Boltzmann equation in r2SCAN run on O1 V1 [Pmmn, orthorhombic], temperature: 300 finished: mean ratio of phonon line width to phonon frequency at 300 K (DFT-BTE, r2SCAN) = 0.68 %, wave-like tunneling fraction of the lattice thermal conductivity at 300 K from the Boltzmann transport equation with r2SCAN = 0.32 %